PBEsol on HSE06 geometries run on wurtzite aluminium nitride, Sr dopant on an Al site, charge +1, spin 1, about Cs symmetry, nucleus: Al with 4 N at 1.87 to 1.90 Å, 4.51 Å from the atom with the most spin, mean of 2 alike (remark: the isotropic part lacks core polarization) finished: a_iso(²⁷Al) = 0.18 MHz, ²⁷Al anisotropic hyperfine constant b (A∥ = a + 2b) = 0.94 MHz
r²SCAN on HSE06 geometries run on alpha-aluminum(III) oxide (space group R-3c), C–Ga complex (C_O–Ga_Al), charge -1, spin 1/2, about C1 symmetry, nucleus: Al with 5 O at 1.85 to 2.10 Å and 1 C at 1.98 Å, 1.98 Å from the atom with the most spin (remark: the isotropic part lacks core polarization) finished: a_iso(²⁷Al) = 39.2 MHz, ²⁷Al anisotropic hyperfine constant b (A∥ = a + 2b) = 5.56 MHz